Calculated properties

Q: What does HSE06 ΔSCF on r2SCAN geometries give for Ca on La's site next to Mg on Al's site in rhombohedral LaAlO3 (R-3c) (charge 0, atom: Ca with 10 O at 2.32 to 2.93 Å, part of the defect) (remark: such values missed their lab check, which had only other elements)?
A: The ΔEB(Ca 2p) relative to Ca_La (q = -1) is -0.28 eV.

Task: estimate the DFT-r2SCAN result for a Ga atom (bonded to 4 O; 3.91 Å from the defect) at an O vacancy holding one H (charge -1; as H on metal; the missing O was bonded to 1 In and 2 Ga; nearest metals Ga at 1.6 Å, Ga at 1.6 Å, In at 2.3 Å, In at 3.4 Å and Ga at 3.6 Å) in In-Ga-O in the amorphous phase (In:Ga at. ratio 1:1) (remark: such values missed their lab check; a learned potential made the glass; metals trap two of the electrons, and in HSE06 such forms are almost never as stable as charge +1).
Answer: ⁷¹Ga quadrupole coupling constant (C_Q) 9.4 MHz and η (EFG) 0.29

Task: estimate the RPBE on rescaled r2SCAN geometries result for F trapped at a vacancy of Si in Ti5Si3 (P63/mcm) (F next to 3 Ti, including the vacancy's formation, F taken from F2 gas, removed Si referred to the pure element) (remark: not checked against measurements).
Answer: heat of solution without zero-point correction 0.06 eV and ΔE_sol (with r2SCAN ZPE correction) 0.08 eV

Q: What does PBEsol ΔSCF on HSE06 geometries give for a Si atom (bonded to 4 O at 1.60 to 1.64 Å; 3.4 Å from the defect's centre; 1.2 Å into the amorphous SiO2 from the interface) at an O vacancy (charge 0; 2.9 Å into the amorphous SiO2 from the interface) in a stack of amorphous SiO₂ on an amorphous InGaZnO₄ substrate (structural model 2) (remark: atoms' shifts narrowly missed their lab check; one small model of the interface; includes a wider rearrangement of the stack; atoms move off their sites; the carrier is trapped on other atoms nearby; the frozen core made Si's shifts 12% too large in test molecules)?
A: The Si 2p BE shift (reference: mean peak position inside the amorphous SiO₂, defect absent) is -0.46 eV, the Si 2p ΔBE (initial-state part, ref. mean BE inside a-SiO₂ without the defect) is -0.16 eV and the core-hole relaxation contribution to the Si 2p chemical shift vs. the defect-free a-SiO₂ interior average is -0.30 eV.

Q: What does DFT-r2SCAN give for a vacant In site complexed with a Si-for-In substitution in CuAu-I ordered In₀.₅Ga₀.₅As (P-4m2) (In and Ga in alternate (001) planes (the real alloy is mostly random), charge -2, Cs symmetry, atom: the defect's Si, with 4 As as neighbours)?
A: The single-atom spring constant k_max along the stiffest direction with all other atoms clamped is 11.3 eV/Å², the intermediate principal value of the onsite force-constant tensor Φii (all other atoms clamped) is 10.0 eV/Å² and the smallest eigenvalue of the on-site force-constant matrix with all other atoms held fixed is 9.76 eV/Å².

Task: estimate the LAK on r2SCAN geometries result for an O atom (bonded to 1 In and 2 Ga; 3.43 Å from the defect) at an O vacancy holding one H (charge -1; as H on metal; the missing O was bonded to 1 In and 2 Ga; nearest metals Ga at 1.6 Å, Ga at 2.0 Å, In at 2.2 Å, Ga at 3.3 Å and Ga at 3.3 Å) in In-Ga-O in the amorphous phase (In:Ga at. ratio 1:5) (remark: such values missed their lab check; a learned potential made the glass; metals trap two of the electrons, and in HSE06 such forms are almost never as stable as charge +1).
Answer: C_Q(¹⁷O) 3.25 MHz

Q: What does transition-state theory on HSE06-D3(BJ)//r2SCAN+rVV10 with a ωB97M-V cluster correction give for the reaction N-TaCl4* + N2H4 → N-TaCl3(NHNH2)* + HCl (co-reactant's ligand exchange; following N-H* + TaCl5 → N-TaCl4* + HCl; the grafted Ta is bonded to one N of the surface; one surface proton has also moved) on β-Si₃N₄(0001) terminated with 6.0 NH₂ and 6.0 NH groups per nm² (simulation cell of area 1.50 nm²) (remark: r2SCAN+rVV10 missed its lab check on barriers; a higher saddle may lie on the way; other bonds change too; the products lie above the transition state)?
A: The log10 of the reaction rate per free site (s⁻¹) from the gas phase at 1 Torr and 200 °C is -5.0, the log10 of the reaction rate per free site (s⁻¹) from the gas phase at 1 Torr and 300 °C is -4.1, the log10 of the reaction rate per free site (s⁻¹) from the gas phase at 1 Torr and 400 °C is -3.4, the base-10 logarithm of the forward reaction rate constant (s⁻¹) from the adsorbed complex at 100 °C is -7.4, the base-10 logarithm of the forward reaction rate constant (s⁻¹) from the adsorbed complex at 200 °C is -3.5 and the base-10 logarithm of the forward reaction rate constant (s⁻¹) from the adsorbed complex at 300 °C is -0.9.

Task: estimate the r2SCAN+rVV10 result for the reaction Sn-O-H* + AlMe3 → Sn-O-AlMe2* + CH4 (next cycle's ligand exchange; following O-H* + SnCl4 → O-SnCl3* + HCl and then O-SnCl3* + H2O → O-SnCl2(OH)* + HCl and then O-SnCl2(OH)* + H2O → O-SnCl(OH)2* + HCl and then O-SnCl(OH)2* + H2O → O-Sn(OH)3* + HCl; the grafted Sn is bonded to one O and one OH of the surface) on α-cristobalite SiO₂(101) slab with 4.9 single Si–OH groups per square nanometer of surface (simulation cell of area 1.63 nm²) (remark: not checked against measurements; the starting surface has a lower form).
Answer: energy of adsorption of the unreacted species (exothermic taken as negative) -1.44 eV, reaction energy from separated reactants to separated products -2.56 eV, energy of reaction ΔEr at the most favourable site studied (reactants and products both separated) -2.64 eV, pre-desorption reaction energy E_rxn (vs. separated reactants) -2.78 eV and desorption energy of the gas-phase product 0.23 eV

Q: What does DFT-r2SCAN give for an O atom (bonded to 1 In and 2 Zn; 2.82 Å from the defect) at interstitial H (charge -1; as H on metal; nearest metals Zn at 1.7 Å, Zn at 1.7 Å, Zn at 2.1 Å, Zn at 2.6 Å and In at 3.1 Å) in In-Zn-O in the amorphous phase (In:Zn at. ratio 1:5) (remark: such values missed their lab check; a learned potential made the glass; usually not the lowest form at this charge)?
A: The C_Q(¹⁷O) is -3.08 MHz and the η (EFG) is 0.81.

Task: estimate the r2SCAN on r2SCAN+rVV10 geometries result for a surface N atom (bonded to 2 H, O and Hf; donating an H bond to O; 0.1 Å above the adsorbate-free surface's top heavy atom) beside reacted XeF2 (split into Xe (with no bond to the surface) and 2 × F (on Hf)) on aminated m-HfO₂(001) (3.8 μ-NH₂ nm⁻², 3.8 μ-OH nm⁻²) (coverage = 0.95/nm2) (remark: the surface is metastable, as it has a lower form; other products may be lower; less sure, as electrons probably drifted into a level that the hole pulls down).
Answer: q_Bader(N) with the core hole (hole charge included) -0.91 e

Q: What does detailed balance with unit sticking on RPBE//rev-vdW-DF2 give for Al(N(CH₃)₂)2Cl(ads) on NiAl(100) (Al termination) (remark: the same calculation in rev-vdW-DF2 missed its lab check on binding energies)?
A: The log10 of the rate constant for desorption in s⁻¹ at 200 °C is -0.2, the log10 of the rate constant for desorption in s⁻¹ at 300 °C is 3.3 and the log10 of the rate constant for desorption in s⁻¹ at 400 °C is 5.7.

Q: What does harmonic transition-state theory on rev-vdW-DF2 give for Cu(CH₃NC(CH₂)NCH₃)* → Cu* + CH₃NC(CH₂)NCH₃* on the Al/Cu-terminated θ-CuAl₂(101) surface (remark: this method missed its lab check on barriers; the saddle has no imaginary mode on a rigid slab)?
A: The log₁₀ of the forward rate constant kf (s⁻¹) at 200 °C is 8.4, the log₁₀ of the forward rate constant kf (s⁻¹) at 300 °C is 9.2, the log₁₀ of the forward rate constant kf (s⁻¹) at 400 °C is 9.8 and the common logarithm of the rate constant of the back reaction in s⁻¹ per site, at 300 °C and unit coverages is 8.1.

Q: What does rev-vdW-DF2 give for a bilayer of GaSe-type GaInS2 (S-In-Ga-S from the bottom) on GaSe-type GaInS2 (S-Ga-In-S from the bottom) in AbbA BccB stacking (stacking written from the bottom layer up, anion sites capitalized) (remark: not checked against measurements)?
A: The calculated bandgap energy is 1.41 eV.

Task: estimate the HISS result for a N₂_i molecule in a-In-Ga-Zn-O at an In:Ga:Zn atomic ratio of 2:1:3 (remark: a learned potential made the glass; not checked against measurements; a lower hop is often missed; one hop doesn't show how mobile it is).
Answer: SD of the minimum one-step N₂ hopping barrier across sites bordering voids (charge state 0) 0.59 eV

Q: What does r2SCAN+rVV10 give for one Ar atom in vitreous As₂Se₃ (lowest-energy site in one cell, centered 2.85 Å from the nearest atom of the pristine glass, shortest contact Ar–As 3.40 Å) (remark: not checked against measurements; a learned potential made the glass)?
A: The incorporation energy relative to the isolated gas species (negative if bound) is -0.06 eV and the zero-point energy correction to the solution energy is 0.01 eV.

Task: estimate the r2SCAN-D4//rev-vdW-DF2 result for the sublimation Ag3(C5ClF6N2)3(s) → Ag3(C5ClF6N2)3(g) (C5ClF6N2 has SMILES FC(F)(F)c1n[n-]c(C(F)(F)F)c1Cl) (molecular crystal, space group Pbca, 8 formula units per primitive cell, an ordered model of a disordered crystal) (remark: the same calculation in rev-vdW-DF2 missed its lab check on differences between like compounds).
Answer: sublimation energy at 0 K without ZPE 199.4 kJ/mol, enthalpy of sublimation at 298 K, estimated as the static sublimation energy minus 2RT 194.4 kJ/mol and dispersion component (D4) of the static energy of sublimation 120.3 kJ/mol